Calculated properties

Formula & Space group & System & Method & Result \\
\hline
ordered Zr$_{0.75}$Ti$_{0.25}$Pd$_3$ & P-3m1, #164 & - & rev-vdW-DF2 & N(E) within ~0.4 eV of E$_F$ 0.292 states/eV per atom \\
Lu$_2$V$_2$SeO$_7$ & P1, #1 & middle pair & CHGNet 0.3.0+D3(BJ) (machine-learned potential) & pair interaction energy E$_{int}$ (negative values indicate attraction) -0.546 eV \\
LaPd6Si4 & P-6m2 & Ga substituting for Si (9-fold site), 1 in 12 & HSE06 & N(E) within ~0.4 eV of E$_F$ 0.335 states/eV per atom \\
V$_3$Ni$_2$ (101) & I4/mmm, #139 & 9.9 Å thick film & PBEsol & surface energy σ 3.1 J m⁻² \\
Ir$_3$Co$_2$ & R-3m, #166 & - & PBEsol & lowest Γ-point phonon frequency excluding acoustic modes (imaginary reported as negative) 67.48 1/cm \\
ordered Cu$_2$Sn$_{0.5}$Si$_{0.5}$Te$_3$ & Cm, #8 & - & r2SCAN & mean Sn–neighbor distance (4 nearest neighbors) 2.817 angstrom; mean Si–neighbor distance (4 nearest neighbors) 2.587 angstrom \\
La$_5$Cu$_2$Bi & I4/mcm, #140 & bismuth-site antimony (Sb$_{Bi}$), 1/4 substitution & HSE06 & substitutional energy -0.4 eV \\
BaYPt$_2$P$_2$ (11-20) & P-3m1, #164 & 4.1 Å thick film & HSE06 & computed band-gap energy 0.0 eV \\
ZrPt5As & P4/mmm & Si substituting for As, 1 in 4 & PET-OMat-S (machine-learned potential) & substitutional energy -1.6 eV \\
AgCd2GaS4 & I-42m & - & PBEsol & formation energy per atom -0.6 eV atom⁻¹ \\
Rb2TeCl2Br4 & I4/m & - & SCAN+rVV10 & effective mass of electrons 0.47 m₀ \\
PtAg$_3$ & Pm-3m, #221 & platinum-site bismuth (Bi$_{Pt}$), 1/8 substitution & PBEsol & substitutional energy 0.0 eV \\